Computed values

[LAK on r2SCAN geometries] amorphous InGaZnO4 with a low mass density of 5.24 g cm⁻³, O atom (bonded to 1 In, 1 Ga and 2 Zn at 1.85 to 2.19 Å), no defects, quench #5 (remark: such values missed their lab check; a learned potential made the glass): ¹⁷O quadrupole coupling C_Q (eQV_zz/h) = -2.16 MHz